First-principles data

According to hybrid DFT (HSE06), monoclinic AgMg2InSe4 (No. 8) has a calculated E_g of 1.16 eV.

According to DFT (r2SCAN), CaLaSn2 (Amm2) has a mean atomic volume of 31.2 Å^3/atom.

According to r²SCAN, with independent particles, orthorhombic Er5Bi2 (No. 63) has an imaginary part of the film's refractive index at 365 nm of 2.22 and an optical constant n of the film at a wavelength of 365 nm of 2.86.

According to Eliashberg theory (on r²SCAN's linear response, with PBEsol's spin-orbit correction), rhombohedral Th2CN (No. 166) has a clean-limit coherence length (r2SCAN, with any SOC correction) of 25 nm, a r2SCAN λ⟨ω²⟩ with spin-orbit correction where applied of 887 meV² and a r2SCAN logarithmically averaged phonon energy ħω_log, with the spin-orbit coupling correction if any of 26.2 meV.

At the DFT (PBEsol) level, tetragonal Ti5Nb3 (No. 123) shows a bulk modulus B_0 of 134 GPa.

According to r²SCAN+rVV10, orthorhombic La3GaO6 (No. 36) has a bulk modulus B_0 of 129 GPa.

According to r²SCAN+rVV10, ScIn3S6 (I41/amd) has a calculated E_g of 1.26 eV.

At the r²SCANh level, orthorhombic yttrium molybdate (No. 32) shows an optical dielectric constant of 3.14.

According to r²SCAN+rVV10, tetragonal AgMg2GaS4 (No. 121) has a density of 3.36 g/cm3, an energy relative to competing phases of 27 meV per atom and a cohesive energy E_c of 3.90 eV atom⁻¹.

According to DFT (r2SCAN), L12 FePd3 has a total magnetic moment per atom of 1.11 Bohr magnetons per atom. Measurements on it find a saturation moment per atom of 0.975 μB (Cu3Au type (L1_2)).

According to DFT (r2SCAN), tetragonal ScAg2 (No. 139) has a mean atomic volume of 18.6 Å^3/atom.

At the DFT (r2SCAN) level, Y2AgS (R-3m) shows a density of 5.55 g/cm3, an energy relative to competing phases of 90 meV per atom, a cohesive energy E_c of 4.72 eV atom⁻¹ and a density of states at the Fermi level of 0.61 per eV per atom.